First-principles data

compound; system; method; closest approach of the molecule's H to any surface Zr atom [Å]; net Bader charge on the adsorbed molecule [e]
hydroxylated m-ZrO2(-111) slab carrying 4.5 bridging OH per nm²; (1,3-cyclohexadiene)(p-cymene)ruthenium adsorbed, A = 1.33 nm² per cell; r2SCAN+rVV10; 2.67; 0.02